Simulation summary

DFT (PBEsol) run on CoPdGe2Si2 (R3m) finished: enthalpy of formation = -0.31 eV/atom
SCAN run on In3Ga2AlN3As3 (Cm) (remark: doubtful: it includes the strain energy of another functional's geometry) finished: enthalpy of mixing ΔH_mix from the P31m end members Ga5AlN3As3 and In5AlN3As3 = -89.94 meV/atom
SCAN+rVV10 run on Co2Pt4AuCu (P4mm) finished: electronic DOS in a window of about ±0.4 eV centered on the Fermi energy = 0.767 states/eV per atom, DOS spin polarization near E_F = -39.50 %, maximum site-projected spin moment = 2.211 Bohr magnetons
HSE06 hybrid DFT run on TiNb4 (001) surface (C2/m), 8.3 Å thick layer finished: electronic DOS in a window of about ±0.2 eV centered on the Fermi energy = 0.983 states/eV per atom
rVV10 run on Ga6Te5Se (Cm), ultrathin sheet, 1-layer-thick film finished: enthalpy of formation = -0.28 eV/atom
optB88-vdW run on Pt3Ir2Al (Cmmm) finished: electronic DOS in a window of about ±0.4 eV centered on the Fermi energy = 1.016 states/eV per atom
HSEsol run on Nb8Fe (Fmmm), (001) surface, 20.5 Å film finished: electronic DOS in a window of about ±0.2 eV centered on the Fermi energy = 0.792 states/eV per atom
HSE06 hybrid DFT run on CdHg2Te3 (F222), (110) surface, 9.0 Å film finished: calculated bandgap energy = 0.00 eV
DFT (PBEsol) run on L12 Ni3Fe, Ni-site Be (Be(Ni)), 1 in every 24 substituted finished: length of lattice vector a = 3.482 Å, average bond length at the dopant site (12 nearest neighbors) = 2.442 Å, ΔV_atom/V_atom = -0.536 %
r2SCAN+D3(BJ) run on In4Se3S (P63mc), As substituting for S, 1 in 6 finished: energy of substitution = 1.83 eV
HISS run on ZrAuIn (P-62m) finished: calculated bandgap energy = 0.00 eV
r2SCAN+rVV10 run on Hf2TaSe6 (R-3), ultrathin sheet, 4-layer stack finished: cleaving energy = 0.36 J m-2
rev-vdW-DF2 run on AgCl4 (C2/m) finished: cell volume per atom = 27.7 Å^3/atom
HSE12 run on NbPdSi (Pnma), Pd-site Ni (Ni(Pd)), 1 in every 8 substituted finished: electronic DOS in a window of about ±0.4 eV centered on the Fermi energy = 0.363 states/eV per atom
MS0 run on Ir2Si (Pnma), Co substituting for Ir (site 1 of 2), 1 in 16 (remark: doubtful: it includes the strain energy of another functional's geometry) finished: energy of substitution = -0.04 eV
DFT (PBEsol) run on Fe2Pd6Cu (Fmmm) finished: min. optical phonon freq. at Γ (imag. as negative) = 104.5 cm-1